First-principles data

crystal, space group, case, theory, cubic anharmonic force as a percentage of the harmonic force at classical thermal displacements, percent 4-phonon contribution to τ⁻¹ of heat-carrying phonons, Wigner coherence term as a percentage of total κL
SmPS4, I41/acd, at 300 K, r2SCAN, 16, 6, 13
tavorite LiNi(SO₄)F, -, at 300 K, r²SCAN+U, 14, 25, 14
SrCuAs, P63/mmc, at 600 K, r2SCAN, 28, 12, 4
Sr6Sc2Al4O15, C2, at 300 K, r2SCAN, 14, 13, 32
BaAgScSe₃, #63, at 300 K, r²SCAN+rVV10, 21, 10, 12
FeSiP3O11, R-3c, at 300 K, r²SCAN+U, 13, 21, 17
Lu₂WO₆, #13, at 600 K, r2SCAN, 19, 9, 25
MgCdSi₂P₄, #82, at 300 K, r2SCAN, 16, 8, 1